Calculated properties

DFT-PBE predicts that a (10-10)-oriented V2WC3 surface [#190] (film thickness 12.8 Å) has a work function of 4.12 eV.